Formula, Space group, System, Functional, Remark, Result
SrHgPBr, Pmm2, +1% uniaxial strain along [001], PET-OMAD-S+D3(BJ) (machine-learned potential), without LO-TO splitting, highest-frequency Γ mode without LO–TO splitting 346 1/cm
LuHgSn, "F4̄3m, #216", -, GGA-PBEsol, -, lowest Γ-point phonon frequency excluding acoustic modes (imaginary reported as negative) 105.9 1/cm
CsPbBr₂I, "Amm2, #38", -, PET-MAD-S 1.6 (machine-learned potential), without LO-TO splitting, highest-frequency Γ mode without LO–TO splitting 92 1/cm
In8TeSSe6, R3m, -2% biaxial strain in the (0001) plane, PBE+D3(BJ), -, lowest Γ-point phonon frequency excluding acoustic modes (imaginary reported as negative) 37.92 1/cm
BiScO3, P4mm, -, rev-vdW-DF2, -, formation energy -2.5 eV/atom
rock-salt AgCl, "Fm3̄m, #225", "biaxial ε∥ = -3%, (111) plane", GFN1-xTB (tight binding), -, "E_strained − E_unstrained 1.715 meV atom⁻¹; average in-plane normal stress (+ tensile, − compressive) -0.410 GPa"
ordered Nb₀.₅Ta₀.₅Si, "P4/mmm, #123", cell parameters taken from HfTaSi₂, r2SCAN+rVV10, -, calculated band gap 0.0 eV
La₂CoHfO₆, "Fm3̄m, #225", cell parameters taken from La₂CoTiO₆, GGA-PBE, -, "⟨dNN⟩ 2.101 Å; ⟨dNN⟩ (Hf site, 6-fold coordination) 2.015 Å"
Ba₂HfZrN₄, "P4mm, #99", -, MACE-MPA-0 (machine-learned potential), -, lowest Γ-point phonon frequency excluding acoustic modes (imaginary reported as negative) 76.88 1/cm
Nb₅C₆, "P6₃/mcm, #193", -, PET-OMat-S (machine-learned potential), -, elastic modulus C44 116.9 GPa; Poisson's ratio from the Hill-averaged bulk and shear moduli 0.276; polycrystalline longitudinal sound velocity 7.769 km s⁻¹; transverse elastic wave velocity in the polycrystal 4.322 km s⁻¹; θD from elastic constants 622.7 K
delta′-NbN, -, "biaxial ε∥ = +3%, (0001) plane", GGA-PBEsol, -, "mean density of states in a window of roughly ±0.2 eV centred on EF 0.262 states/eV per atom; mean Fermi speed 4.824 10⁵ m/s; E_strained − E_unstrained 40.22 meV atom⁻¹; average in-plane normal stress (+ tensile, − compressive) 19.67 GPa"
TaTi2Ni2Si3, Pm, -, vdW-DF, -, formation energy -0.3 eV/atom